At the r²SCAN+rVV10 level, Na3Ca3AlSb4 in P63mc, #186 (at 300 K) shows a cubic force at classical thermal amplitudes (% of harmonic) of 22, a percentage share of four-phonon interactions in the scattering of heat-conducting phonons of 8 and a percentage of lattice thermal conductivity from wave-like tunnelling of 19.
According to r²SCAN+rVV10, Cs2Cr2USe6 in C2/m, #12 (at 600 K) has a lattice thermal conductivity κL of 0.72 W/m-K, a κ_lat without phonon-isotope scattering of 0.72 W/m-K, a lattice thermal conductivity including grain-boundary scattering (100 nm grains) of 0.62 W/m-K, a lattice thermal diffusivity αL of 0.52 mm²/s, a CV/V of 1.39 MJ/(m³ K) and a heat-capacity-weighted anharmonic phonon linewidth as a percentage of frequency of 4.1.